DFT results

According to PBEsol on HSE06 geometries, Y on Al's site next to Zr on Al's site in α-Al2O3 (R-3c) (charge 0, spin 1/2, about C3 symmetry, nucleus: O with 3 Al at 1.81 to 1.96 Å and 1 Y at 2.08 Å, 4.07 Å from the atom with the most spin, mean of 3 alike) has an isotropic ¹⁷O hyperfine coupling a of -1.43 MHz, an axial ¹⁷O hyperfine coupling b (A∥ = a + 2b) of -0.84 MHz, a quadrupole coupling eQVzz/h of ¹⁷O of 3.22 MHz and a net spin on the atom (in its Voronoi cell) of 0.007 electrons. At the HSE06 on r²SCAN geometries level, an In atom (bonded to 4 O; 3.68 Å from the defect) at an O vacancy (charge 0; the missing O was bonded to 2 In and 2 Zn; nearest metals Zn at 1.4 Å, Zn at 1.5 Å, In at 2.4 Å, In at 2.6 Å and Zn at 3.6 Å) in amorphous In-Ga-Zn-O (In:Ga:Zn = 3:1:1) (remark: such values missed their lab check, which had only other elements; a learned potential made the glass) shows a quadrupole coupling C_Q of ¹¹⁵In of -126 MHz. According to LAK on r²SCAN geometries, Cl-substituted GaN (P63mc, N-site dopant fraction 1.39%, dopant density 6.1×10²⁰ cm⁻³) (periodic array of neutral dopants, at the undoped r2SCAN lattice, no spin-orbit coupling) (remark: the same calculation in HSE06 missed its lab check) has a Fermi level above the valence band edge of 3.964 eV, a rise of the absorption edge of 1.453 eV, an optical effective mass of the electrons of 0.463 m_e and a unscreened plasma energy of 1.91 eV. At the r²SCAN+rVV10 level, the band of the umbrella of CH3 bonded to Si (3 modes per cell) at the reacting site after the step N-H* + SiMe3(NMe2) → N-SiMe3* + HNMe2 on β-Si3N4(10-10) with surface densities of 4.5 nm⁻² for NH2 and 4.5 nm⁻² for NH (1.3 nm² cell) (remark: not checked against measurements; the product may have lower forms) shows an infrared intensity (per cell, field normal to the surface) of 36 km/mol. According to DFT (r2SCAN), a substitutional Pt impurity at the Ge site (PtGe) in tetragonal germanium dioxide (charge 0, atom: O with 2 Ge at 1.86 to 1.89 Å and 1 Pt at 1.98 Å, 2.0 Å from the defect) has a Bader charge of O (ground state) of -1.14 e and a change in the Bader charge of O (from the perfect crystal) of 0.15 e. According to PBEsol ΔSCF on r²SCAN+rVV10 geometries, a C atom (bonded to H and 2 C, and to Rh of the surface; one of 6 alike) of intact adsorbed CoCp2 on Rh(111) (clean surface) (coverage 1.01 per nm²) (remark: its lab check passed, but had no case like this; partly dissociated, with a bond stretched by over 18%; includes a rearrangement of the slab) has a core-level C 1s binding energy (from the Fermi level, calibrated to one measured line) of 284.31 eV. At the r²SCAN on HSE06 geometries level, Ge on C's site next to interstitial C in C (Fd-3m) (charge -1, spin 1/2, about Cs symmetry, nucleus: C with 4 C at 1.44 to 1.58 Å, 2.22 Å from the atom with the most spin, mean of 2 alike) shows a net spin on the atom (in its Voronoi cell) of 0.042 electrons. According to r²SCAN with HSE06 band edges, a substitutional Gd impurity at the Hf site (GdHf) in t-hafnium oxide (remark: this method missed its lab check) has a highest stable charge of 1 e and a lowest stable charge of -1 e. At the DFT (r2SCAN) level, an O atom (bonded to 1 In and 2 Ga; 2.52 Å from the defect) at interstitial H (charge -1; as H on metal; nearest metals In at 1.7 Å, Ga at 2.3 Å, Ga at 2.7 Å, Ga at 2.9 Å and Ga at 3.0 Å) in amorphous In-Ga oxide (In:Ga = 1:5) (remark: not checked against measurements; a learned potential made the glass; usually not the lowest form at this charge; includes a lasting rearrangement of the glass; without the cell's charged background, about 0.2 eV higher per unit of positive charge; with the core hole its sign may differ) shows an initial-state O 1s binding-energy shift (relative to its element's mean in the defect-free film) of -0.56 eV and an initial-state O 1s binding-energy shift (relative to the same atom without the defect) of -0.28 eV. At the r²SCAN+rVV10 level, a gain peak (mostly the antisymmetric deformation of CH3 bonded to C) in the infrared difference spectrum (after less before, reacting groups only, field normal to the surface, 20 cm-1 line width) of the step O-H* + O-Si(nPr)Cl2* → (O)2Si(nPr)Cl* + HCl (earlier: Si(nPr)Cl3 binds at O-H and loses Cl as HCl) on a-SiO2 with 4.1 surface OH sites per nm² (1.5 nm² cell) (remark: not checked against measurements; one small patch, and a learned potential made the glass; the product may have lower forms) shows an infrared intensity gained (per cell, as that of one line of the same height) of 2.3 km/mol. At the hybrid DFT (HSE06) level, interstitial O near the interface of orthorhombic Hf0.5Zr0.5O2(100) on amorphous SiO2 (3.0 Å into the orthorhombic Hf0.5Zr0.5O2 from interface 2, bonded to 1 Hf + 2 Zr at charge +1, bonded to 1 Hf + 2 Zr at charge -2) (remark: one site in one model; a metastable level; the defect moves or rebonds away from this site; its depth differs with its charge; this method missed its lab check; includes rebonding) shows a vertical level above valence band of orthorhombic Hf0.5Zr0.5O2 (charge -1 to 0) of 0.07 eV, a relaxation energy after the vertical transition (charge -1 to 0) of 2.99 eV and a mass-weighted displacement ΔQ between the charge states (0/-1) of 18.9 amu^½ Å. According to hybrid DFT (HSE06), Be on In's site next to a vacancy of P in zinc-blende InP (F-43m) (in its lowest form at each charge) has a change in formation energy at a hydrostatic volume change of -1.5% (charge +2, Fermi level at the valence band top) of 21 meV, a change in formation energy at a hydrostatic volume change of +1.5% (charge +2, Fermi level at the valence band top) of -30 meV, a change in formation energy at -2% biaxial strain in the (001) plane in the most favourable orientation (charge +2, Fermi level at the valence band top) of 140 meV, a change in formation energy at +2% biaxial strain in the (001) plane in the most favourable orientation (charge +2, Fermi level at the valence band top) of 187 meV, a change in formation energy at -1% strain under uniaxial stress along [110] in the most favourable orientation (charge +2, Fermi level at the valence band top) of 92 meV and a change in formation energy at +1% strain under uniaxial stress along [110] in the most favourable orientation (charge +2, Fermi level at the valence band top) of 38 meV. At the HSE06 on r²SCAN geometries level, a Zn atom (bonded to 3 O; to 4 O without the defect; 1.68 Å from the defect) at an O vacancy (charge 0; the missing O was bonded to 2 In and 2 Zn; nearest metals In at 1.4 Å, Zn at 1.7 Å, In at 2.6 Å, Zn at 2.7 Å and Zn at 3.0 Å) in a-InZnO (In:Zn = 1:1) (remark: such values missed their lab check; a learned potential made the glass; it may ionize in a larger cell) shows a quadrupole coupling C_Q of ⁶⁷Zn of 24.5 MHz. At the r²SCAN on HSE06 geometries level, F on O's site next to N on O's site in ZrSiO4 (I41/amd) (charge -1, spin 1/2, about Cs symmetry, nucleus: Si with 4 O at 1.61 to 1.63 Å, 3.67 Å from the atom with the most spin, mean of 2 alike) (remark: this charge is never the stable one; the isotropic part lacks core polarization) shows an isotropic ²⁹Si hyperfine coupling a of -1.00 MHz and an axial ²⁹Si hyperfine coupling b (A∥ = a + 2b) of -0.70 MHz. According to DD-RSH-CAM, a substitutional Cd impurity at the W site (CdW) in monoclinic tungsten trioxide (P21/c) (remark: a charge may not be stable; the carriers may be the host's own) has a transition level above valence band (+4/+3) of 1.35 eV and a transition level below conduction band (+4/+3) of 2.51 eV. According to LAK on r²SCAN geometries, InSb (F-43m) with C on 6.25% of the In sites (9.0×10²⁰ cm⁻³) (periodic array of neutral dopants, at the undoped r2SCAN+rVV10 lattice, no spin-orbit coupling) (remark: not checked against measurements; its carriers are neither clearly free nor bound) has a shift of the valence band edge on doping (aligned at the host's cores) of -0.061 eV, a spectral weight kept by the valence band edge of 89 %, a share of the valence band edge on C of 1.0 % and a spin splitting of the valence band edge (minority minus majority) of 0.013 eV.